Calculated properties

| crystal | symmetry | case | theory | remark | result |
|---|---|---|---|---|---|
| Pd2B | Pnnm | (111) top surface, current along [10-1], single crystal with fully diffuse surfaces | r²SCAN + a Boltzmann size-effect model | not checked against measurements; its bulk resistivity comes from a calculation that missed its lab check | resistivity of a 5 nm wide square wire at 295 K 56.2 uOhm cm; resistivity of a 10 nm wide square wire at 295 K 34.3 uOhm cm; resistivity of a 20 nm wide square wire at 295 K 23.4 uOhm cm |
| clean GaAs (110) | - | neutral In atom on Ga's site, 1.35 nm² cell | r²SCAN+rVV10 | - | Bader charge of the In atom (in the top atomic layer) 0.75 e; Bader charge of the In atom (in the second atomic layer) 0.79 e; Bader charge of the In atom (in the third atomic layer) 0.80 e; Bader charge of the In atom (in the fourth atomic layer) 0.82 e; Bader charge of the In atom (in the sixth atomic layer) 0.82 e |
| Co(CO)3(NO)* → Co(CO)2(NO)* + CO* on Al/Co-terminated CoAl(110) | - | - | r²SCAN+rVV10//rev-vdW-DF2 | this method puts whole depositions too far uphill; the slab's lower magnetic state isn't used | reaction energy E_rxn, non-interacting separate adsorbates -1.58 eV |
| freestanding corundum-type Al2O3 (α phase, R-3c) nanosheet with (01-12) faces and a thickness of 8 cation layers | - | indexed on a 4.8 × 4.8 × 13.0 Å cell, with 1 NH3 taken up on each face per 24 Å² cell | r²SCAN on r²SCAN+rVV10 geometries | not checked against measurements; sensitive to the arrangement of H | size of the vacuum-level shift from one face to the other 0.01 eV |